According to ωB97X-D3(BJ), the gas-phase proton-transfer reaction Pt(CH₃)I(CO)₂ + HI → PtI₂(CO)₂ + CH₄ has a length of the new platinum–iodine bond in the first reaction product of 2.59 Å, a Mayer bond order between the newly bonded Pt and I atoms in the first product of 0.78, a Hirshfeld charge of Pt in the first product of 0.19 e, a H-C bond length in the second product (bond formed by the reaction) of 1.10 Å and a H-C Mayer BO (bond formed, product 2) of 1.00.